Simulation summary

Q: What does HSE06 ΔSCF on r²SCAN+rVV10 geometries give for a surface Mg atom (bonded to 5 O, and to O of the adsorbate; 0.1 Å above the adsorbate-free surface's top heavy atom; one of 2 alike) beside reacted HCOOH (split into CHO2 (on Mg) and H (on O)) on bare MgO(100) surface (0.71 nm⁻² coverage) (remark: its calibration, in a metal, may not carry over; other products may be lower)?
A: The core-level Mg 2p3/2 binding energy (from the vacuum level of the adsorbate-free surface, calibrated to one measured line) is 53.89 eV.